Compound; Symmetry; System; Theory; Remark; Result
Rh₂Cu; P3̄m1, trigonal; -; r2SCAN meta-GGA; -; enthalpy of formation 0.05 eV/atom
Sm(CO3)(OH); P212121; -; HSE06 hybrid DFT; 4f levels left out; computed energy band gap 7.35 eV
Ag2HgGeTe3S; Cm; -; r²SCAN+rVV10; -; "mass density 6.48 g/cm3; energy relative to the most stable decomposition products 37 meV/atom; E_coh 2.84 eV/atom"
vacancy-ordered double perovskite rubidium hexabromopalladate; Fm3̄m, cubic; -; HSE06 hybrid DFT; -; computed smallest direct band-gap energy Eg,dir 1.33 eV
indium monofluoride; Pbcm, orthorhombic; Ga interstitial (Gaᵢ); the study of a defect in HSE06 (with r²SCAN+rVV10's lattice and size correction); -; deepest defect transition level measured from the nearer of the VBM and CBM (HSE06) 0.37 eV
Ni₃AlO₆; P2₁/m, monoclinic; -; r2SCAN meta-GGA; -; computed smallest direct band-gap energy Eg,dir 0.53 eV
infinite-layer CaCuO₂; -; temperature: 300; Boltzmann equation in PET-OMat, on a structure that the potential relaxed and DFT didn't; without scattering by spins; "directionally averaged lattice contribution to the thermal conductivity at room temperature (MLFF + BTE) 6.93 W/m-K; largest principal value of the lattice thermal conductivity tensor at room temperature (machine learning interatomic potential, phonon BTE) 8.26 W/m-K; lattice thermal conductivity along the least conductive direction at room temperature (BTE, machine-learned potential) 4.29 W/m-K; max/min LTC anisotropy at room temperature (MLIP-BTE) 1.93; directionally averaged lattice thermal conductivity κL of the isotopically pure crystal at room temperature from the phonon BTE with an ML potential 7.00 W/m-K; a-axis lattice thermal conductivity at room temperature (BTE, machine-learned potential) 8.26 W/m-K"
ordered BeGe₀.₅Si₀.₅As₂; I4̄, tetragonal; -; r²SCAN+rVV10; -; bulk modulus 82 GPa